First-principles data

Within DFT (LDA), Zr₂TiVC₄(11-20) [No. 160] (7.9 Å film) is found to have a work function of 3.90 eV.

Within DFT (r2SCAN), Sr₃Au₂Ga₄(110) [No. 12] (8.3 Å film) is found to have a work function of 2.88 eV.

CrPd₃Au(001) [No. 15] (9.0 Å film) was studied in DFT (r2SCAN) (remark: not the ground state), where its work function equals 4.89 eV.

A sheet of ZrSnSe4 [C2/m] (2 layers) was studied in r²SCAN+rVV10, where its work function equals 6.18 eV.

Ca₂Cu₃Ga(10-10) [No. 194] (9.2 Å film) was studied in DFT-PBEsol, where its work function equals 2.57 eV.

Within hybrid DFT (HSE06), a (110) film of Au8Ag (about 12 Å thick ({100} on the underlying cubic axes), with Pt for the outermost Au) is found to have a work function of 5.82 eV.

Within DFT (r2SCAN), RbKPtTe₂(100) [No. 44] (10.0 Å film) (remark: doubtful) is found to have a work function of 3.45 eV.

Within DFT (LDA), BaRhCu₂(11-20) [No. 160] (4.3 Å film) is found to have a work function of 3.25 eV.

Within hybrid DFT (HSE06), VPt(101) [No. 123] (11.0 Å film) is found to have a work function of 5.00 eV.

Sc₆Sn₂O(0001) [No. 164] (20.4 Å film) was studied in r²SCAN+D3(BJ)-ATM, where its work function equals 3.83 eV.

Within MS-PBEl, Y₂SiS(001) [No. 141] (11.3 Å film) is found to have a work function of 3.64 eV.

Within BEEF-vdW, the (110) surface of TaRh2Al [P4/mmm] (8.1 Å film) is found to have a work function of 4.77 eV.

Sr₄ZnIn(110) [No. 123] (8.4 Å film) was studied in DFT-PBEsol, where its work function equals 2.86 eV.

SrCaAg(001) [No. 12] (14.5 Å film) was studied in DFT (r2SCAN), where its work function equals 2.70 eV.

A (100) film of Ca2AlF8 (about 13 Å thick (on the ordered crystal's own axes), with Mg for the outermost Ca) was studied in DFT-PBEsol, where its work function equals 8.53 eV.

Within DFT (r2SCAN), ScZrSnC(11-20) [No. 186] (6.7 Å film) is found to have a work function of 3.08 eV.